Calculated properties

At the r2SCAN level, ruthenium dioxide [P4<sub>2</sub>/mnm, no. 136] (rutile-type, [001] shear of (010) planes, otherwise stress-free) (remark: run without spin, though a magnetic state lies lower at the highest stress; past the peak, where the crystal may have given way; past the first instability in r2SCAN) shows a relative volume change at 27.6% shear strain of -2.0 %.
At the CCSD(T)//ωB97X-D3(BJ) level, the gas-phase dissociative ionization e⁻ + SbCl2(NHtBu) → SbCl(NHtBu)⁺ + Cl + 2 e⁻ (remark: not checked against measurements) shows a thermodynamic threshold (T = 0 K) of 10.21 eV.
At the PBEsol on HSE06 geometries level, substitutional hafnium on the aluminum site next to substitutional magnesium on the aluminum site in θ-alumina (charge -1, spin 1/2, on the Al site with 6 O at a mean 1.93 Å and the Al site with 6 O at a mean 1.93 Å, about C1 symmetry, nucleus: Mg with 6 O at 1.97 to 2.19 Å, part of the defect, 3.15 Å from the atom with the most spin) shows a ²⁵Mg NQCC of 6.04 MHz and an integrated spin magnetization in the atom's Voronoi volume of 0.000 electrons.
At the RPBE-D3//r2SCAN+rVV10 level, acetylacetone (enol) adsorbed on 4H-SiC(000-1), with one H on each top C atom (adsorbed as the whole molecule, 1.02 per square nanometre) (remark: not checked against measurements) shows an energy of adsorption, negative when adsorption is favorable of -0.53 eV.